First-principles data

| crystal | symmetry | case | method | result |
|---|---|---|---|---|
| ordered Ge$_{0.5}$Si$_2$Sn$_{0.5}$C$_2$ | I-4, No. 82 | +0.75% uniaxial deformation along [001] | PBEsol | E$_{strain}$ 0.507 meV/atom; σ (uniaxial, tension positive) 1.669 GPa |
| Ga$_2$B$_4$As$_3$Sb$_3$ | P3m1, No. 156 | (0001) biaxial strain, ε = +2% | PBEsol | E$_{strain}$ 9.806 meV/atom; average in-plane stress (tensile positive) 4.042 GPa |